Calculated properties

Within RPBE on rescaled r²SCAN geometries, the P interstitial in cobalt disilicide (CoSi<sub>2</sub>) (Fm-3m, no. 225) (P kicks out one Co and occupies its site, P2 partial pressure of 1 bar, neglecting compound formation) (remark: not checked against measurements) is found to have a base-10 logarithm of the solid solubility of phosphorus at 100 °C in atoms per matrix atom of -10.3, a base-10 logarithm of the solid solubility of phosphorus at 400 °C in atoms per matrix atom of -7.7 and a base-10 logarithm of the solid solubility of phosphorus at 800 °C in atoms per matrix atom of -6.4.
Within r²SCAN+rVV10 on rescaled r²SCAN geometries, the P interstitial in tantalum nitride (TaN) (P-6m2, no. 187) (P kicks out one N and occupies its site, P2 partial pressure of 1 bar, neglecting compound formation) (remark: not checked against measurements; the small cell strains the interstitial, raising its energy) is found to have a base-10 logarithm of the solid solubility of phosphorus at 100 °C in atoms per matrix atom of -89.5, a base-10 logarithm of the solid solubility of phosphorus at 400 °C in atoms per matrix atom of -51.7 and a base-10 logarithm of the solid solubility of phosphorus at 800 °C in atoms per matrix atom of -34.1.